First-principles data

rev-vdW-DF2 predicts that TaPbCSn (P3m1) has a density of states N(E) averaged over approximately EF ± 0.2 eV of 0.928 states/eV per atom.
GW (G0W0 from PBE) gives InF3 (indium fluoride) (#164) a calculated VBM–CBM gap of 6.14 eV. Experimentally, InF3 (R-3c) has a band gap of 8.2 eV.
PBE+D3(BJ) predicts that GaBAsSb (#160) has a bulk modulus of 79 GPa.
DFT-PBE gives ordered In0.5Ga0.5N (#156) (uniaxial strain ∥ [1-100]: -2.4%) an energy relative to the unstrained structure of 4.767 meV/atom and a σ_uniaxial (tensile > 0) of -4.442 GPa.
DFT (LDA) gives MgCdZnO3 (magnesium cadmium zinc oxide) (#8) (under an applied pressure of 8 GPa) an average electron effective mass of 0.18 mₑ.
DFT-PBEsol predicts that TiWN2 (titanium tungsten nitride) (#166) (under an applied pressure of 4.5 GPa) has a density of states N(E) averaged over approximately EF ± 0.2 eV of 0.529 states/eV per atom.
DFT-PBEsol gives Ba2ZrTiO6 (barium zirconium titanium oxide) (#123) (uniaxial strain ∥ [110]: -3%) an energy relative to the unstrained structure of 11.95 meV/atom and a σ_uniaxial (tensile > 0) of -9.672 GPa.
DFT (LDA) gives CsPbSnBr5 (cesium lead tin bromide) (#69) (remark: doubtful: it includes the strain energy of another functional's geometry) an E_f of -1.33 eV per atom.
DFT-PBE predicts that LaHfN2 (lanthanum hafnium nitride) (#123) has a calculated VBM–CBM gap of 0.00 eV.
MACE-MPA-0 (machine-learned potential) gives VTaNb2N4 (vanadium tantalum niobium nitride) (#166) an E_f of -0.94 eV per atom.
DFT-PBEsol predicts that rocksalt CsBr (#225) has a static dielectric constant κ of 5.7. When CsBr (Pm-3m) is measured, the static permittivity is 6.67.
DFT-PBEsol predicts that Ta6MnCoC8 (tantalum manganese cobalt carbide) (#12) (ε_biax = -1% in the (100) plane) has a lattice parameter along the a axis of 12.08 Å, a lattice parameter b of 4.355 Å, a unit-cell edge length c of 6.286 Å, a density ρ of 13.47 g/cc, a mean distance to the closest neighbouring atom of 1.859 Å and a shortest Co–X distance (X in the first shell) of 2.067 Å.